1. MgAgZn2 (I4/mmm), Ga at the Zn position (GaZn), 1 in 16: DFT (PBEsol) substitution energy 0.06 eV
2. Ba2AgIn3Sn4 (C222), Al substituting for Sn (site 1 of 3), 1 in 12: r2SCAN meta-GGA (remark: doubtful: it includes the strain energy of another functional's geometry) substitution energy 0.10 eV
3. MgAl2O4 (I4_1/amd), Cr at the Mg position (CrMg), 1 in 4: HSE06 hybrid DFT (remark: doubtful: it includes the strain energy of another functional's geometry) substitution energy 3.07 eV
4. Ga2Al2AsSb3 (P-4m2), In at the Ga position (InGa), 1 in 8: HSE06 hybrid DFT (remark: doubtful: it includes the strain energy of another functional's geometry) substitution energy 0.11 eV
5. Hf4ZrS8Te2 (P3m1), As at the S position (AsS) (site 2 of 8), 1 in 24: rev-vdW-DF2 (remark: doubtful: it includes the strain energy of another functional's geometry) substitution energy 2.78 eV
6. Y3NiIn2Ga3 (P31m), Zn at the Ga position (ZnGa), 1 in 9: HSE06 hybrid DFT substitution energy 0.28 eV
7. BaRh2GaAs (I4mm), Hg substituting for Ga, 1 in 5: r2SCAN+SOC substitution energy 1.11 eV
8. La4SnAsS2 (P2/m), P substituting for As, 1 in 4: r2SCAN meta-GGA substitution energy 0.05 eV
9. tetragonal H6PNO4, Si at the P position (SiP), 1 in 4: vdW-DF-cx (remark: doubtful: it includes the strain energy of another functional's geometry) substitution energy 1.16 eV
10. titanium dioxide-II, K dopant on a Ti site, sublattice concentration 1/8: DFT (PBEsol) (remark: doubtful) substitution energy 11.21 eV
11. GeSi2C3 (Cm), B substituting for Si (3-fold site), 1 in 12: r2SCAN+SOC substitution energy 1.15 eV
12. Ag2InSnTe4 (I-42m), Ti at the Sn position (TiSn), 1 in 4: r2SCAN+rVV10 substitution energy -1.28 eV
13. TaWGeSi3 (P4mm), vanadium at the W position, 1 in 4: DFT (PBEsol) substitution energy -0.34 eV
14. SrCa5S6 (C2/m), Sb at the S position (SbS) (site 1 of 2), 1 in 18: DFT (PBEsol) substitution energy 4.32 eV
15. rhombohedral Al4C3 (R-3m), Sb at the C position (SbC) (5-fold site), 1 in 27: r2SCAN meta-GGA substitution energy 6.60 eV
16. tetragonal AgInSe2, W at the In position (WIn), 1 in 8: HSE06 hybrid DFT substitution energy 3.46 eV
17. Hf2Ge (I4/mcm), Sc at the Hf position (ScHf), 1 in 16: MS-B86bl (remark: doubtful: it includes the strain energy of another functional's geometry) substitution energy 0.30 eV
18. Mg4LaCu (P-62m), Sn at the Mg position (SnMg) (next to 2 Cu, 2 La and 8 Mg), 1 in 24: MACE-MPA-0 (machine-learned potential) substitution energy -0.95 eV
19. cubic In2Ge2O7, W at the Ge position (WGe), 1 in 8: DFT (PBEsol) (remark: doubtful) substitution energy 0.35 eV
20. SbPbF7 (P-1), In at the Pb position (InPb), 1 in 4: DFT-LDA (remark: doubtful: it includes the strain energy of another functional's geometry) substitution energy 1.49 eV
21. Sc3AlO (Pm-3m), Ga at the Al position (GaAl), 1 in 8: optB88-vdW (remark: doubtful: it includes the strain energy of another functional's geometry) substitution energy -0.24 eV
22. Cs2Mo3As3 (P-6m2), P at the As position (PAs) (site 2 of 2), 1 in 12: HSE06 hybrid DFT substitution energy -0.27 eV
23. MgCdZn2Te4 (P3m1), Se at the Te position (SeTe) (next to 4 Zn), 1 in 16: r2SCAN meta-GGA substitution energy -0.25 eV
24. SrSnTeO6 (P312), Nb at the Sn position (NbSn), 1 in 6: DFT (PBEsol) substitution energy -2.59 eV
25. La4Ga2Al (R-3m), Sn at the Ga position (SnGa), 1 in 8: r2SCAN meta-GGA substitution energy -0.50 eV
26. Ca4AsBiO (I4mm), H substituting for O, 1 in 5: DFT (PBEsol) substitution energy 5.64 eV
27. Pb5S2Se2Te (Cm), Sb substituting for Pb (next to 3 S and 3 Se), 1 in 15: HSE06 hybrid DFT substitution energy 1.60 eV
28. RhCu3Al6 (P3m1), Ga at the Al position (GaAl) (site 1 of 6), 1 in 18: MACE-MPA-0 (machine-learned potential) substitution energy 0.22 eV
29. Ta2O5 (Cmmm), Cr at the Ta position (CrTa), 1 in 8: DFT (PBEsol) substitution energy 4.70 eV
30. LiBaP (P-6m2), Sr at the Ba position (SrBa), 1 in 8: HSE06 hybrid DFT (remark: doubtful: it includes the strain energy of another functional's geometry) substitution energy 0.10 eV
31. BaCa4Mg (P4/mmm), Sn at the Mg position (SnMg), 1 in 4: DFT (PBEsol) substitution energy -1.54 eV
32. La5InAl4 (P4/mmm), Zn substituting for Al (site 2 of 2), 1 in 16: DFT (PBEsol) substitution energy 0.08 eV